Computed values

## Sr$_2$SnO$_4$ (strontium tin oxide) (space group No. 138), vanadium substituting for Sn, sublattice concentration 1/4
r2SCAN results
substitutional energy: -2.53 eV

## AgHg$_2$GaSe$_4$ (silver mercury gallium selenide) (space group No. 121), In$_{\mathrm{Hg}}$ center, sublattice concentration 1/8
LDA results
remark: doubtful: it includes the strain energy of another functional's geometry
substitutional energy: -0.22 eV